Computed values

Task: estimate the r2SCAN+U result for Ga2CrMoO6 (space group C2/c).
Answer: electrons per atom (filled shells, Ga 4s) 0.5, band centre from the valence band top (filled shells, Ga 4s) -7.05 eV, electrons per atom (filled shells, Ga 4p) 0.7, band centre from the valence band top (filled shells, Ga 4p) -4.99 eV, electrons per atom (filled shells, Cr 3d) 4.1 and band centre from the valence band top (filled shells, Cr 3d) -2.82 eV